Within DFT (r2SCAN), the (101) surface plane of Al$_{4}$Os$_{8}$Ge$_{3}$Si$_{6}$ in C2/c, monoclinic (remark: may be polar) is found to have a surface energy of 2.29 J/m².
The (0001) surface plane of PdTe$_{2}$ in P$\bar{3}$m1, trigonal was studied in r²SCAN+rVV10, where its surface energy equals 0.37 J/m².
Within DFT (r2SCAN), the (10-11) surface of Co6Ni9Ga in P-6m2 is found to have a surface energy of 2.27 J/m².
Within DFT-PBEsol, the (101) surface plane of CdAg$_{3}$Pd$_{4}$ in I4/mmm, tetragonal is found to have a surface energy of 1.29 J/m².
Within DFT (r2SCAN), the (100) surface plane of Zn$_{2}$HgTe$_{3}$ in Cmc2$_{1}$, orthorhombic is found to have a surface energy of 0.20 J/m².
Within r²SCAN+rVV10, the (110) surface plane of AlNaTe$_{2}$ in I4/mcm, tetragonal is found to have a surface energy of 0.26 J/m².
Within DFT (r2SCAN), the (40-1) surface of Li3NiIr5Zn in Cm (no spin) is found to have a surface energy of 1.94 J/m².
Within r²SCAN+rVV10, the (10$\bar{1}$4) surface plane of Sn$_{2}$K$_{4}$Sb$_{2}$BrCl in R3m, rhombohedral (remark: may be polar) is found to have a surface energy of 0.45 J/m².